Computed values

Ag₂Ba₂FeO₂Te₂ in #139
functional: the learned potential PET-OMATPES, at its own relaxed structure and not DFT's
mean atomic volume of the MLFF-optimized structure: 22.44 Å^3/atom
E_f (MLIP energies, MLIP-relaxed geometries): -1.455 eV per atom
MLIP energy above competing phases (MLIP-relaxed structures): 86 meV atom⁻¹